According to DFT-HSE06, CsTl2GaF6 (space group P21/c, #14) has a mean atomic volume of 20.3 Å³/atom. At the DFT (LDA) level, Er5Si2Sb2 (space group Cmce) (remark: 4f moments left out) shows a total magnetic moment per atom of 0.00 Bohr magnetons per atom. According to DFT-HSE06, TlIrO3 (space group R-3, #148) has a calculated VBM–CBM gap of 0.00 eV. According to DFT-HSE06, Zr3PdPt2Sn3 (space group P3m1) has a calculated VBM–CBM gap of 1.07 eV. At the DFT-r2SCAN level, BiMgTaO6 (space group P-421m, #113) shows a mean atomic volume of 12.1 Å³/atom. At the r2SCAN+rVV10 level, CsInBiSb (space group C2/m, #12) shows a formation energy from the elements of -0.41 eV per atom. According to DFT-PBE, cadmium manganite (CdMn2O4) (space group I41/a, #88) has a maximum on-site magnetic moment of 3.11 μ_B, a μ_0M_s of 0.00 T and an energy of the lowest non-ferromagnetic order relative to the ferromagnetic state of -41 meV per magnetic atom. According to DFT-r2SCAN, MnTcO4 (space group I41md) has a mass per unit volume of 5.93 g/cc, an energy above the convex hull of competing phases of 10 meV/atom, an E_coh per atom of 5.30 eV per atom and a density of states at the Fermi energy of 0.27 per eV per atom. At the DFT-HSE06 level, Tl5S2Br (space group I4/mcm, #140) shows a calculated E_g^dir of 0.74 eV. According to r2SCAN+U+rVV10, SrLaMnO4 (space group I4mm, #107) has a formation energy from the elements of -3.05 eV per atom. According to DFT-r2SCAN, CaPa2As4 (space group I-42d, #122) has a mass per unit volume of 8.26 g/cc, an energy above the convex hull of competing phases of 38 meV/atom and an E_coh per atom of 4.98 eV per atom. According to r2SCAN+U, Li2OsVO6 (space group Pnn2) has a mass per unit volume of 5.78 g/cc. According to DFT-r2SCAN, Co2Pd2Pt6Si (space group P4/mmm, #123) has a mass per unit volume of 15.63 g/cc, an energy above the convex hull of competing phases of 69 meV/atom, an E_coh per atom of 5.37 eV per atom and a density of states at the Fermi energy of 0.72 per eV per atom. According to DFT-HSE06, beta-germanium(IV) nitride has a calculated VBM–CBM gap of 3.70 eV. At the DFT-r2SCAN level, Cu2Si4O9 (space group C2, #5) shows a formation energy from the elements of -2.46 eV per atom. At the r2SCAN+rVV10 level, Cu2S5 (space group P21, #4) shows a total magnetic moment per atom of 0.00 Bohr magnetons per atom.